Calculated properties

Cd3O2S (space group Cc), Gd on Cd's site, site 4a at 0.06 0.23 0.51, in the growth that favours it most by r2SCAN with HSE06 band edges (remark: further charges may be stable) => formation energy with Fermi level in mid gap -0.37 eV
I41md TaP(001) on R-3m Ba2PCl(10-14) by r2SCAN+rVV10 => shortest distance across 3.11 Å, interface dipole 1.76 eV